DFT results

crystal, symmetry, system, theory, remark, result
Sn4PtS10, "P-3m1, no. 164", -, RS-DDH+SOC, -, calculated widest gap in the density of states around EF 1.585 eV; calculated HOMO-LUMO gap 1.585 eV
Zn4NiP7, "P1, no. 1", close pair, r2SCAN+rVV10, doubtful: the reference from which the result counts may be unsound, energy change ΔE on forming the pair from isolated defects -1.740 eV
Ge3Si13, Pmm2, "neutral Si vacancy (site 9 of 9), 32-atom cell, Ge-rich", rev-vdW-DF2, doubtful: it includes the strain energy of another functional's geometry, ΔEf 2.7 eV
Ir2Ni5Ga, Fmmm, "(110) surface, 10.4 Å film", HSE12s, -, E_vac − EF 5.0 eV
Zr2NiSi2, "C2/m, no. 12", -, r²SCAN, -, atomic volume 16 Å3/atom
MoTlOI4, C2, "sheet, 3 layers", TASK, not the ground state, ionization energy 5.7 eV
TeAsI, "P21/m, no. 11", -, LDA, -, average electron effective mass 0.21 m_0
Zr2Ni2In (110) surface, "Cmmm, no. 65", 11.3 Å film, BEEF-vdW, doubtful: it includes the strain energy of another functional's geometry, specific surface energy 1.9 J m-2
CrTiWN3, "P3m1, no. 156", "neutral Cr_W, 24-atom cell", PBEsol+DMFT, doubtful: the result may owe much to the strain of another method's geometry, highest long-lived on-site d-electron moment in the paramagnetic (PM) phase 1.404 μ_B; maximum instantaneous local moment of a d shell 2.370 μ_B
ideal β-cristobalite SiO2, -, -, r²SCAN, doubtful, mh* (harmonic average over directions) 1.542 m_0
Hf4ZrSe8Te2, -, "neutral V_Se (site 8 of 8) in a sheet, 30-atom cell, from the pure elements", r²SCAN, doubtful: it includes the strain energy of another functional's geometry, ΔEf 3.7 eV
TiRh2Si, "I4/mmm, no. 139", -, r²SCAN, -, formation energy per atom -1.0 eV/atom
Hf2ZrN4, "Cmcm, no. 63", "neutral V_N (next to 3 Hf and 2 Zr), 42-atom cell", SCAN+rVV10, -, calculated widest gap in the density of states around EF 0.259 eV; calculated HOMO-LUMO gap 0.000 eV
La3ScO6, Amm2, "(010) surface, 9.3 Å film", HSE, -, electron affinity 1.6 eV
ScSiSe3, -, "Ge_Si in a sheet, 1 in 8", HSE, -, energy of substitution 0.5 eV
TiW3 (010) surface, "Immm, no. 71", 6.6 Å film, HSE, -, calculated energy gap 0.0 eV
LaInO3, P21/m, "(010) surface, 6.1 Å film", PET-OMat-S (machine-learned potential), -, specific surface energy 0.8 J m-2
Ti3WRu4, R-3m, -, GGA-PBEsol, -, min. optical phonon freq. at Γ (imag. as negative) 90.64 cm^-1
Cd2HgC3N6, "C2/m, no. 12", -, r²SCAN, -, atomic volume 14 Å3/atom
hexagonal PdTe, -, "Ge_Pd, 1 in 16", SevenNet-0 (machine-learned potential), -, energy of substitution 0.7 eV
RbEuO2, "R-3m, no. 166", "neutral Eu_i, 28-atom cell", GGA-PBEsol, -, maximum change in position of a host atom 0.666 angstrom
IrCo4Ni2, "R3m, no. 160", -, MACE-MPA-0 (machine-learned potential), -, elastic modulus C44 95.04 GPa; Poisson's ratio (Voigt–Reuss–Hill average) 0.284; longitudinal wave speed cL in a polycrystal 5.794 km s⁻¹; S-wave velocity of the polycrystalline material 3.183 km s⁻¹; Debye temperature from elastic constants 464.6 K
Au2Ag7 (10-10) surface, "P-62m, no. 189", 6.9 Å film, r²SCAN, doubtful, E_vac − EF 4.7 eV
FeCo11Ni3Cu3, "P31m, no. 157", middle pair, HSE, doubtful: it includes the strain energy of another functional's geometry, energy change ΔE on forming the pair from isolated defects 0.160 eV